Simulation summary

We ran r²SCAN on C$_5$Si$_3$ (space group P3m1, trigonal) (at a pressure of 2 GPa) and found that its DOS within ~0.2 eV of E$_F$ is 0.175 states/eV per atom.